Mn2FeGa(110) surface (Fm-3m), 8.2 Å thick; HSE12 (remark: doubtful); work function: 4.32 eV
ferroelectric lithium tantalate (R3c), Pb atom occupying a Ta lattice site, on 1 of 8 sublattice sites; r2SCAN+rVV10; net spin moment of the cell: 1 μB; largest spin moment on one atom: 0.147 μB
MnNiGe(001) surface (Pnma), 10.5 Å thick; PBEsol; surface energy: 2.08 J/m2
NbAsSe5, 2D slab; HSE12s (remark: doubtful: the k-mesh, or the interpolation on it, may be too coarse); work function: 4.92 eV
KInH (R-3m); PBEsol; bulk modulus: 20 GPa
Ag2ZnSiO4 (Pc), As atom occupying a Si lattice site, on 1 of 4 sublattice sites; HSE06; substitution energy: 5.26 eV
TaTi2C2Si (P-3m1), neutral Ti antisite on the Si site, supercell of 48 atoms; r2SCAN+SOC; density of states within about 0.4 eV of the Fermi level: 0.321 states/eV per atom
MnAl6 (Cmcm), As atom occupying a Mn lattice site, on 1 of 4 sublattice sites; HSE06; substitution energy: 0.89 eV
α-tellurium dioxide(100) surface (P41212), 9.7 Å thick; r2SCAN; ionization potential: 6.01 eV
NdIrP(110) surface (I41md), 4.3 Å thick; PBEsol+SOC; density of states within about 0.2 eV of the Fermi level: 1.597 states/eV per atom; largest spin moment on one atom: 3.034 μB; largest orbital moment on one atom, in size: 2.023 μB
Mn8Co (I4/mmm); r2SCAN (remark: not the ground state; doubtful); density of states within about 0.4 eV of the Fermi level: 1.428 states/eV per atom
CoPt4Cu7 (P2/m); EAM (force field); transverse speed of sound in a polycrystal: 1.809 km/s; elastic Debye temperature: 263.8 K
EuZnSbF, (100)-oriented film, thickness ≈ 8 Å, Bi substituted for the outermost Sb; r2SCAN; magnetic moment: 1.75 μB/atom
PdCu5(100) surface (Cmmm), 3.7 Å thick; SevenNet-l3i5 (machine-learned potential); surface energy: 1.46 J/m2
Ba3Zn2Sn4 (C2/m); r2SCAN; theoretical band gap: 0.00 eV
RhAl3 (P42/mnm), neutral Rh antisite on the Al site (8-fold site), supercell of 32 atoms; PBEsol; density of states within about 0.4 eV of the Fermi level: 0.253 states/eV per atom